First-principles data

At the PET-OMat-S (machine-learned potential) level, intermetallic Sc5Ni3 [P4/mmm, No. 123] shows a frequency of the lowest Γ-point optical mode (negative values denote imaginary frequencies) of 56.25 cm^-1. At the optPBE-vdW level, intermetallic Nb7Au [P4/mmm, No. 123] (at 8 GPa) shows a density of electronic states g(E) within roughly 0.2 eV on either side of the Fermi level of 0.892 states/eV per atom. At the r2SCAN level, MgCdTe2 [Cm] shows an atomic volume of 34.5 Å3/atom. At the SG4 level, GaAlS2Se [Cm, No. 8] (+1% biaxial strain in the (100) plane) shows an atomic volume of 22.7 Å3/atom. According to HSE06, ordered Sn0.4Ge0.6S0.4Te0.6 [Cm, No. 8] (-0.5% uniaxial strain along [100]) (remark: doubtful: two programs disagree under PBEsol) has a maximum first-shell Ge–neighbour separation r_max of 3.300 angstrom. At the SevenNet-0 (machine-learned potential) level, intermetallic InSn [P4/mmm, No. 123] (+2% uniaxial strain along [100]) shows a strain energy E_s of 0.352 meV per atom and a uniaxial stress σ (positive in tension) of 0.190 GPa. According to OFR2, AlPTeSe3 [P1] has a directionally averaged hole effective mass (harmonic mean) of 0.724 m0. At the r2SCAN+SOC level, Cd5S2Se3 [R3m] shows an atomic volume of 27.4 Å3/atom.